Calculated properties

Crystal; System; Method; Remark; Result
amorphous Ga-Zn-O with Ga:Zn = 1:2; "Zn atom (bonded to 4 O; 3.31 Å from the defect) at interstitial H (charge +1; as a hydroxyl; nearest metals Ga at 2.5 Å, Zn at 2.5 Å, Zn at 2.8 Å, Ga at 3.0 Å and Zn at 3.3 Å)"; LAK on r2SCAN geometries; "such values missed their lab check; a learned potential made the glass; includes a lasting rearrangement of the glass"; electric quadrupole interaction constant C_Q(⁶⁷Zn) -10.7 MHz
amorphous In-Zn-O with In:Zn = 1:5; "Zn atom (bonded to 4 O; 2.57 Å from the defect) at interstitial H (charge +1; as a hydroxyl; nearest metals Zn at 2.4 Å, Zn at 2.4 Å, Zn at 2.6 Å, Zn at 2.6 Å and In at 2.7 Å)"; LAK on r2SCAN geometries; "such values missed their lab check; a learned potential made the glass"; electric quadrupole interaction constant C_Q(⁶⁷Zn) -9.6 MHz
amorphous In-Zn-O with In:Zn = 5:1; Zn atom (bonded to 4 O at 1.92 to 2.09 Å), pristine structure from quench run 3; r2SCAN with semicore states; "such values missed their lab check; a learned potential made the glass"; electric quadrupole interaction constant C_Q(⁶⁷Zn) 24.4 MHz
amorphous indium gallium zinc oxide with an atomic ratio of In:Ga:Zn = 10:1:1; "Zn atom (bonded to 4 O; 3.69 Å from the defect) at interstitial H (charge -1; as H on metal; nearest metals In at 1.9 Å, In at 2.2 Å, Ga at 2.9 Å, Zn at 2.9 Å and In at 3.1 Å)"; DFT-r2SCAN; "such values missed their lab check; a learned potential made the glass; usually not the lowest form at this charge"; "electric quadrupole interaction constant C_Q(⁶⁷Zn) 17.8 MHz; EFG asymmetry parameter η 0.34"